Simulation summary

With HSE06, we obtain for In/Nb co-doped tetragonal Hf₀.₅Zr₀.₅O₂ (P42/nmc) with 12.5% In and 12.5% Nb on the cation sites (cell and ions relaxed to zero stress, single Hf₁₂Zr₁₂In₄Nb₄O₆₄ SQS cell) (remark: not checked against measurements; the tetragonal cell is distorted, and is tetragonal only on average) a smallest pseudocubic lattice constant of 5.064 Å, a second-longest pseudocubic lattice parameter of 5.076 Å and a longest pseudocubic lattice parameter of 5.277 Å.
Calculations on the gas-phase reaction GaH2(NHMe) → GaH3 + HN=CH2 with ωB97M-V//PBE0-D3(BJ) (remark: not checked against measurements) yield a Δ‡H at 298 K (one step) of 160.7 kJ mol⁻¹, a Gibbs activation energy of the one-step reaction at 298 K and 1 bar of 163 kJ mol⁻¹, a Gibbs activation energy of the one-step reaction at 500 K and 1 bar of 165 kJ mol⁻¹ and a Gibbs activation energy of the one-step reaction at 700 K and 1 bar of 167 kJ mol⁻¹.
Calculations on the reaction Si-O + H2O → Si-OH + H-O of one molecule with one Si-O bond in SiO₂ in non-crystalline form (at the saddle point for breaking one 1.61 Å bond between the attacked Si (bonded to 4 O) and the leaving O (bonded to 2 Si, bond angle 132°), selected for its low transition state) with r2SCAN+rVV10 (remark: a learned potential made the glass; a higher saddle may lie on the way) yield an imaginary frequency ν‡ with the rest of the glass network frozen of 1000 cm-1, a d(Si–O) between the attacked and leaving atoms of 1.91 Å, a d(Si–O) between the attacked atom and the O from the molecule of 1.75 Å, an interatomic distance between the reacting molecule's O and the migrating H of 1.17 Å and a leaving O–transferred H separation of 1.27 Å.
With HSE06 on r2SCAN geometries, we obtain for an In atom (bonded to 6 O at 2.10 to 2.44 Å) in non-crystalline In–Ga–Zn oxide with [In]:[Ga]:[Zn] = 5:1:3 (quenched structure 2, no defects) (remark: such values missed their lab check, which had only other elements; a learned potential made the glass) a C_Q(¹¹⁵In) of 116 MHz.
Calculations on SiCl4 adsorbed on Si-terminated tetragonal WSi2(112) with detailed balance with unit sticking on r2SCAN+rVV10//rev-vdW-DF2 (remark: the same calculation in rev-vdW-DF2 missed its lab check on binding energies) yield a log10 of the desorption rate constant in s⁻¹ at 200 °C of 11.8, a log10 of the desorption rate constant in s⁻¹ at 300 °C of 12.3 and a log10 of the desorption rate constant in s⁻¹ at 400 °C of 12.7.
With r2SCAN, we obtain for C in an interstitial position in triclinic ordered Hf₀.₅Zr₀.₅O₂ in #2 (ordered phase of the alloy) a Bader charge of the C atom in charge state +4 of 2.27 e, a Bader charge of the C atom in charge state +2 of 1.18 e, a Bader charge of the C atom in charge state +1 of 0.59 e and a Bader charge of the C atom in charge state 0 of 0.05 e.
With RPBE//r2SCAN+rVV10, we obtain for the etch step (*Si)2(*SiCl)SiCl + Br2(g) → (*Si)2SiBrCl + *SiBrCl (Br2 breaking the Si-Si dimer bond) on Cl-Si(100) surface (2×1, 1 Cl on each dimer atom) (cell area 1.18 nm²) (remark: not checked against measurements) a pre-reaction adsorption energy (negative = favorable) of 0.13 eV.
Calculations on the reaction HCOOH* → HCOO* + H* on Mo(110) precovered with 5.3 Cl per nm² (1.12 nm² cell) with r2SCAN+rVV10//rev-vdW-DF2 (remark: the same calculation in rev-vdW-DF2 missed its lab check on clean surfaces' barriers; the barrier may be too high, as the path starts above the reactants' lowest state; the layer rearranges into a higher form than its reference, and a lower one may exist) yield a change in apparent activation energy relative to the clean surface, both measured from the gas phase of 0.79 eV.
Calculations on hexagonal SrIn₃ in #194 (at the r2SCAN equilibrium geometry) with r2SCAN+SOC yield a Sharvin conductance per unit area through the (0001) plane of 0.605 ×10¹⁵ S/m², a Sharvin conductance per unit area through the (101̄0) plane of 0.421 ×10¹⁵ S/m², a Sharvin conductance per unit area through the (112̄0) plane of 0.436 ×10¹⁵ S/m² and a Sharvin conductance per unit area through the (101̄1) plane of 0.570 ×10¹⁵ S/m².
Calculations on rock salt Al0.67Sc0.33N with Ga on 25% of the cation sites (stress-free, one quasi-random Al20Sc16Ga12N48 cell) with LDA yield an a of 4.215 Å.
Calculations on Pt in place of one Cu atom in the top plane of the Cu(111) surface with BEEF-vdW on rescaled rev-vdW-DF2 geometries (remark: the same calculation in rev-vdW-DF2 missed its lab check on pure metals) yield a substitution energy of Pt for Cu relative to bulk Pt and bulk Cu of -0.63 eV and a segregation energy ΔE_seg referenced to a like site 4.1 Å beneath the surface (negative values favour this site) of -0.02 eV.
Calculations on a surface F atom (bonded to Al, and to Al of the adsorbate; 0.1 Å below the adsorbate-free surface's top heavy atom; one of 2 alike) beside reacted AlMe2Cl (split into C2H6Al (on Al and F) and Cl (on Al)) on AlN(0001) with 3/4 ML of F (1 ML = one per top-layer Al atom) (coverage 1.00 × 10¹⁴ cm⁻²) with r2SCAN on r2SCAN+rVV10 geometries (remark: the slab has an unscreened polarization field; other products may be lower) yield a ground-state Bader charge of F of -0.89 e and a Bader charge on F in the core-hole state, including the charge of the hole of -0.08 e.
Calculations on the reaction Hf(NMe2)4 → C8H23HfN4* + H* (by C-H scission; Hf(NMe2)4 = tetrakis(dimethylamido)hafnium) at a full inhibitor layer of butanethiol (bound by BuSH → C4H9* + S* + ½ H2; 2.7 per nm²), less one molecule per cell, on clean tungsten (110) surface (1.48 nm² supercell, gas pressure 10 Pa) with transition-state theory on r2SCAN+rVV10 (remark: not checked against measurements; an unconfirmed saddle; with estimated vibrations) yield an activation energy of the reaction from the adsorbed state, from the local Arrhenius slope at 250 °C of 0.55 eV, a log10 of the frequency factor for reaction of the adsorbed molecule in s⁻¹ at 250 °C of 13.1, a log10 of the surface reaction rate constant relative to the adsorbed state, k in s⁻¹, T = 250 °C of 7.8, a log10 of the reverse rate constant in s⁻¹ at 250 °C of 5.3 and a log10 of the fraction of impinging molecules that react at 250 °C of -3.9.
Calculations on Sn at the Hf position neighboring F at the O position in monoclinic hafnium oxide (charge -1, on the O site with 3 Hf at 2.04 to 2.14 Å, atom: Hf with 6 O at 2.04 to 2.22 Å and 1 F at 2.19 Å, 2.2 Å from the defect) with HSE06 ΔSCF on r2SCAN geometries (remark: such values missed their lab check, which had only other elements; the frozen core may make Hf's shifts 10 to 20% too large) yield a Hf 4f core-level binding energy shift from the defect-free crystal of -0.05 eV.
Calculations on Nb on Ga's site in ZnInGaO4 in R3m (ordered model, charge +2, no free-carrier scattering, averaged over directions) with PBEsol (partly with r2SCAN force constants) + T-matrix and Boltzmann transport (remark: the same calculation in r2SCAN missed its lab check on dopants that give free carriers; the defect's scattering is probably a little low; the real, disordered material conducts heat much less well) yield a 300 K lattice thermal conductivity at a defect density of 1E17 cm-3 of 23.2 W/m-K, a phononic thermal conductivity at 300 K with 1 × 10¹⁸ defects per cubic centimeter of 23.2 W/m-K, a κL at 300 K with 1 × 10¹⁹ defects/cm³ of 22.9 W/m-K, a lattice contribution to the thermal conductivity at 300 K with 1 × 10²⁰ defects per cm³ of 20.8 W/m-K and a phononic thermal conductivity at 300 K with 1 × 10²¹ defects per cubic centimetre of 13.8 W/m-K.
With B2GP-PLYP-D3(BJ)//ωB97X-D3(BJ), we obtain for the gas-phase dissociation C2H3Cl → CH2CCl + H (parent molecule: chloroethylene) (remark: not checked against measurements) a bond strength (BDE, 0 K) of 4.56 eV.
With HSE06 ΔSCF, we obtain for a Si atom (bonded to 3 O at 1.62 to 1.64 Å and 1 Si at 2.31 Å; 1.3 Å from the defect's centre; 2.1 Å into the amorphous SiO2 from the Si/SiO2 interface at the channel's upper face) at an O vacancy (charge 0; 2.5 Å into the amorphous SiO2 from the Si/SiO2 interface at the channel's upper face) in a stack of HfO₂ on SiO₂/Si(110) (remark: atoms' shifts narrowly missed their lab check; one small model of the interface; the frozen core made Si's shifts 12% too large in test molecules; includes this model's interface dipole) a Si 2p binding energy shift with respect to the average in the interior of defect-free silicon of 2.72 eV.
Calculations on e + NiCl₂(OH₂) → H₂O + NiCl₂+ + 2e (dissociative ionization, gas phase) with r2SCAN-D4//ωB97X-D3(BJ) (remark: not checked against measurements; a ground state's spin is unsure) yield a thermochemical threshold at 0 K of 12.07 eV.
Calculations on monoclinic W₂NiP₃ in #12 (structure optimized with r2SCAN, axes chosen so that a > c > b) with PBEsol + Boltzmann transport with a constant mean free path (remark: not checked against measurements) yield an orbital MR (B ⊥ I, Bλ = 100 T nm, three-axis average) of 2.3 %, an orbital MR (B ⊥ I, Bλ = 1000 T nm, three-axis average) of 65 %, a longitudinal orbital MR ratio [ρ(B) − ρ(0)]/ρ(0) at Bℓ = 100 T nm, three-axis mean of 1.5 % and a longitudinal orbital MR ratio [ρ(B) − ρ(0)]/ρ(0) at Bℓ = 1000 T nm, three-axis mean of 33 %.
With LAK + Boltzmann transport with a constant mean free path, we obtain for LuZn12 in I4/mmm (r2SCAN structure) (remark: the same calculation in r2SCAN missed its lab check; the mean Hall coefficient's sign depends on the scattering that is assumed) a weak-field ordinary Hall coefficient at 295 K with the magnetic field along the a axis of -0.864 ×10⁻¹⁰ m³/C, an initial slope dρ_H/dB of the ordinary Hall resistivity at 295 K for B ∥ c (negative if electron-like) of 4.24 ×10⁻¹⁰ m³/C and a directional mean of the ordinary Hall coefficient for ωcτ ≪ 1 at 295 K (RH < 0 for electrons) of 0.836 ×10⁻¹⁰ m³/C.
With B3LYP-D4/C-PCM with no outer waters, we obtain for aqueous-phase [VOF(H₂O)₄]+ (spin-1/2, in a distorted octahedral environment) a V-F distance of 1.846 Å, a r(V-oxo) of 1.585 Å, a shortest V–O(water) distance of 2.065 Å and a longest V–water bond distance of 2.278 Å.
Calculations on an In atom (bonded to 5 O at 2.05 to 2.16 Å) in non-crystalline In–Ga–Zn oxide with [In]:[Ga]:[Zn] = 10:1:1 (quenched structure 1, no defects) with LAK on r2SCAN geometries (remark: such values missed their lab check, which had only other elements; a learned potential made the glass) yield a C_Q(¹¹⁵In) of -201 MHz.
Calculations on a surface O atom (bonded to H and 2 Al, and to Si of the adsorbate; donating 2 H bonds to O; 0.1 Å above the adsorbate-free surface's top heavy atom) beside intact adsorbed SiH2 on hydroxylated α-Al2O3(0001), with 15.3 bridging OH per nm² (coverage 0.73 per nm²) with HSE06 ΔSCF on r2SCAN+rVV10 geometries (remark: its lab check passed, but had no case like this) yield a BE(O 1s) relative to E_vac of the surface prior to adsorption (single-line experimental calibration) of 536.56 eV and a ΔEB(O 1s) relative to the substrate line of 2.40 eV.
With B2GP-PLYP-D3(BJ)//ωB97X-D3(BJ), we obtain for the gas-phase dissociation TaF5(NHMe2) → TaF5 + HNMe2 (remark: not checked against measurements) a bond strength (BDE, 0 K) of 1.60 eV.